{"compound": "TaBrCl", "space_group": "#156", "method": "rVV10", "density of states within about 0.2 eV of the Fermi energy [states/eV per atom]": 0.414, "average Fermi velocity [10⁵ m/s]": 5.381, "Voigt–Reuss–Hill shear modulus [GPa]": 9.91, "VRH-averaged elastic modulus E [GPa]": 27.77, "elastic tensor component C11 [GPa]": 116.6, "elastic tensor component C12 [GPa]": 90.03}
{"compound": "TiCuAl2", "space_group": "#123", "method": "DFT-LDA", "density of states within about 0.2 eV of the Fermi energy [states/eV per atom]": 0.446, "average Fermi velocity [10⁵ m/s]": 4.650}